Computed values

With transition-state theory on optB88-vdW//r2SCAN+rVV10, we obtain for Mo(CO)6 adsorbed on a full inhibitor layer of CF3COOH (bound by CF3COOH + OH* → C2O2F3* + H2O; 3.4 per nm²), less one molecule per cell, on amorphous SiO2 with 4.1 OH per nm² (1.45 nm² cell) (remark: not checked against measurements; one patch of a glass that a learned potential made; the slab has a lower form; with estimated vibrations) an Arrhenius parameter E$_{a}$ of molecular desorption at 250 °C of 0.70 eV, a log10 of the rate constant for non-dissociative desorption in s⁻¹ at 150 °C of 8.0, a log10 of the rate constant for non-dissociative desorption in s⁻¹ at 250 °C of 9.7 and a log10 of the rate constant for non-dissociative desorption in s⁻¹ at 350 °C of 10.7.
With transition-state theory on optB88-vdW//r2SCAN+rVV10, we obtain for MoO2Cl2 adsorbed on a full inhibitor layer of butylamine (bound by BuNH2 + OH* → C4H10N* + H2O; 3.6 per nm²) on amorphous Al2O3 with 7.2 OH per nm² (1.11 nm² cell) (remark: not checked against measurements; one patch of a glass that a learned potential made; the slab has a lower form; with estimated vibrations) an Arrhenius parameter E$_{a}$ of molecular desorption at 400 °C of 0.98 eV, a log10 of the rate constant for non-dissociative desorption in s⁻¹ at 250 °C of 8.3, a log10 of the rate constant for non-dissociative desorption in s⁻¹ at 400 °C of 10.5 and a log10 of the rate constant for non-dissociative desorption in s⁻¹ at 550 °C of 11.8.
Calculations on dicobalt hexacarbonyl tert-butylacetylene adsorbed on Ru (0001), bare (surface cell area 1.01 nm²) with transition-state theory on optB88-vdW//r2SCAN+rVV10 (remark: not checked against measurements; the adsorbed molecule has a nearly broken bond) yield an Arrhenius parameter E$_{a}$ of molecular desorption at 250 °C of 5.92 eV, a log10 of the rate constant for non-dissociative desorption in s⁻¹ at 150 °C of -47.4, a log10 of the rate constant for non-dissociative desorption in s⁻¹ at 250 °C of -33.9, a log10 of the rate constant for non-dissociative desorption in s⁻¹ at 350 °C of -24.8 and a log10 of the rate constant for non-dissociative desorption in s⁻¹ at 450 °C of -18.2.
Calculations on (1-ethyl-1,4-cyclohexadiene)(ethylbenzene)ruthenium adsorbed on Cu$_{2}$O(100) slab with 5.6 bridge-bonded OH per nm² (native Cu oxide model) (surface cell area 1.43 nm²) with transition-state theory on rev-vdW-DF2//r2SCAN+rVV10 (remark: not checked against measurements; crowded by its periodic images) yield an Arrhenius parameter E$_{a}$ of molecular desorption at 250 °C of 0.81 eV, a log10 of the rate constant for non-dissociative desorption in s⁻¹ at 150 °C of 9.0, a log10 of the rate constant for non-dissociative desorption in s⁻¹ at 250 °C of 10.9, a log10 of the rate constant for non-dissociative desorption in s⁻¹ at 350 °C of 12.1 and a log10 of the rate constant for non-dissociative desorption in s⁻¹ at 450 °C of 13.0.
Calculations on bis(diethylamino)silane adsorbed on a full inhibitor layer of (dimethylamino)trimethylsilane (bound by SiMe3(NMe2) → SiC5H14N* + ½ H2; 2.0 per nm²), less one molecule per cell, on bare W(110) (1.48 nm² cell) with transition-state theory on r2SCAN+rVV10 (remark: not checked against measurements; with estimated vibrations) yield an Arrhenius parameter E$_{a}$ of molecular desorption at 250 °C of 3.69 eV, a log10 of the desorption prefactor of the molecularly adsorbed species in s⁻¹ at 250 °C of 20.5, a log10 of the rate constant for non-dissociative desorption in s⁻¹ at 150 °C of -23.5, a log10 of the rate constant for non-dissociative desorption in s⁻¹ at 250 °C of -15.0 and a log10 of the rate constant for non-dissociative desorption in s⁻¹ at 350 °C of -9.4.
Calculations on MoCl5 adsorbed on a full inhibitor layer of tris(dimethylamino)(methyl)silane (bound by SiMe(NMe2)3 → SiC5H15N2* + C2H6N*; 1.3 per nm²), less one molecule per cell, on bare Mo(110) (1.54 nm² cell) with transition-state theory on rev-vdW-DF2//r2SCAN+rVV10 (remark: not checked against measurements; its electronic state is in doubt; with estimated vibrations) yield an Arrhenius parameter E$_{a}$ of molecular desorption at 400 °C of 6.57 eV, a log10 of the rate constant for non-dissociative desorption in s⁻¹ at 250 °C of -45.3, a log10 of the rate constant for non-dissociative desorption in s⁻¹ at 400 °C of -31.2 and a log10 of the rate constant for non-dissociative desorption in s⁻¹ at 550 °C of -22.2.
Calculations on (ethylcyclopentadienyl)(pyrrolyl)ruthenium adsorbed on a full inhibitor layer of acetic acid (bound by AcOH + NH2* → C2H3O2* + NH3; 4.3 per nm²) on a-Si$_{3}$N$_{4}$ slab terminated by NH$_{2}$ (4.3 nm⁻²) and NH (4.3 nm⁻²) (surface cell area 1.16 nm²) with transition-state theory on rev-vdW-DF2//r2SCAN+rVV10 (remark: not checked against measurements; one patch of a glass that a learned potential made; the slab has a lower form; with estimated vibrations) yield an Arrhenius parameter E$_{a}$ of molecular desorption at 250 °C of 0.64 eV, a log10 of the rate constant for non-dissociative desorption in s⁻¹ at 150 °C of 10.3, a log10 of the rate constant for non-dissociative desorption in s⁻¹ at 250 °C of 11.8 and a log10 of the rate constant for non-dissociative desorption in s⁻¹ at 350 °C of 12.8.
With transition-state theory on r2SCAN+rVV10, we obtain for tricarbonyl(trimethylenemethane)ruthenium adsorbed on a full inhibitor layer of bis(dimethylamino)dimethylsilane (bound by SiMe2(NMe2)2 → SiC6H17N2* + ½ H2; 1.2 per nm²), less one molecule per cell, on Pt (111), bare (surface cell area 1.67 nm²) (remark: not checked against measurements; with estimated vibrations) an Arrhenius parameter E$_{a}$ of molecular desorption at 250 °C of 4.04 eV, a log10 of the desorption prefactor of the molecularly adsorbed species in s⁻¹ at 250 °C of 18.9, a log10 of the rate constant for non-dissociative desorption in s⁻¹ at 150 °C of -29.3, a log10 of the rate constant for non-dissociative desorption in s⁻¹ at 250 °C of -20.1 and a log10 of the rate constant for non-dissociative desorption in s⁻¹ at 350 °C of -13.8.
With transition-state theory on HSE06-D3(BJ)//r2SCAN+rVV10, we obtain for (2,4-dimethylpentadienyl)(ethylcyclopentadienyl)ruthenium adsorbed on a-Ta$_{2}$O$_{5}$ (4.7 OH/nm²) (surface cell area 1.27 nm²) (remark: not checked against measurements; one patch of a glass that a learned potential made; the slab has a lower form) an Arrhenius parameter E$_{a}$ of molecular desorption at 250 °C of 1.56 eV, a log10 of the rate constant for non-dissociative desorption in s⁻¹ at 150 °C of 0.2, a log10 of the rate constant for non-dissociative desorption in s⁻¹ at 250 °C of 3.7, a log10 of the rate constant for non-dissociative desorption in s⁻¹ at 350 °C of 6.1 and a log10 of the rate constant for non-dissociative desorption in s⁻¹ at 450 °C of 7.8.
Calculations on tricarbonyl(trimethylenemethane)ruthenium adsorbed on a full inhibitor layer of butanethiol (bound by BuSH + OH* → C4H9S* + H2O; 3.8 per nm²) on disordered RuO2 layer on Ru(0001), with 3.8 OH per nm² (a model of ruthenium's native oxide) (1.57 nm² cell) with transition-state theory on optB88-vdW//r2SCAN+rVV10 (remark: not checked against measurements; its electronic state is in doubt; one patch of a glass that a learned potential made; with estimated vibrations) yield an Arrhenius parameter E$_{a}$ of molecular desorption at 250 °C of 0.68 eV, a log10 of the rate constant for non-dissociative desorption in s⁻¹ at 150 °C of 9.4, a log10 of the rate constant for non-dissociative desorption in s⁻¹ at 250 °C of 11.0 and a log10 of the rate constant for non-dissociative desorption in s⁻¹ at 350 °C of 12.0.
With transition-state theory on r2SCAN+rVV10, we obtain for HfCl4 adsorbed on a full inhibitor layer of 2,2,6,6-tetramethyl-3,5-heptanedione (enol) (bound by Hthd → C11H19O2* + ½ H2; 1.3 per nm²), less one molecule per cell, on Cu (111), bare (surface cell area 1.48 nm²) (remark: not checked against measurements; with estimated vibrations) an Arrhenius parameter E$_{a}$ of molecular desorption at 250 °C of 1.45 eV, a log10 of the desorption prefactor of the molecularly adsorbed species in s⁻¹ at 250 °C of 16.8, a log10 of the rate constant for non-dissociative desorption in s⁻¹ at 150 °C of -0.4, a log10 of the rate constant for non-dissociative desorption in s⁻¹ at 250 °C of 2.9 and a log10 of the rate constant for non-dissociative desorption in s⁻¹ at 350 °C of 5.1.
With transition-state theory on HSE06-D3(BJ)//r2SCAN+rVV10, we obtain for tricarbonyl(trimethylenemethane)ruthenium adsorbed on a-TiO$_{2}$ (4.1 OH/nm²) (surface cell area 1.46 nm²) (remark: not checked against measurements; one patch of a glass that a learned potential made) an Arrhenius parameter E$_{a}$ of molecular desorption at 250 °C of 0.92 eV, a log10 of the rate constant for non-dissociative desorption in s⁻¹ at 150 °C of 6.3, a log10 of the rate constant for non-dissociative desorption in s⁻¹ at 250 °C of 8.4, a log10 of the rate constant for non-dissociative desorption in s⁻¹ at 350 °C of 9.8 and a log10 of the rate constant for non-dissociative desorption in s⁻¹ at 450 °C of 10.8.